HSE06 hybrid DFT predicts that the (101) surface of RhNi4Al5 (P4/mmm) (8.5 Å film) has a calculated band gap of 0.00 eV.